Task: estimate the DFT-r2SCAN result for Sr2Ga3 (space group Cmcm).
Answer: root mean square Fermi velocity 4.09 10⁵ m/s, intraband plasma frequency for a-axis polarisation 2.64 eV, ħω_p,b 1.64 eV and ωp (E ∥ c) 3.65 eV

Task: estimate the DFT-r2SCAN result for TiTa2Mo (space group F-43m).
Answer: root mean square Fermi velocity 4.99 10⁵ m/s, intraband plasma frequency for a-axis polarisation 7.57 eV, ħω_p,b 7.57 eV and ωp (E ∥ c) 7.57 eV

Task: estimate the DFT-r2SCAN result for TlPd5P (space group P4/mmm, No. 123).
Answer: root mean square Fermi velocity 6.74 10⁵ m/s, intraband plasma frequency for a-axis polarisation 3.01 eV, ħω_p,b 3.01 eV and ωp (E ∥ c) 3.70 eV

Task: estimate the DFT-r2SCAN result for HfCo3Al2 (space group P-3m1).
Answer: root mean square Fermi velocity 4.20 10⁵ m/s, intraband plasma frequency for a-axis polarisation 3.16 eV, ħω_p,b 3.16 eV and ωp (E ∥ c) 2.85 eV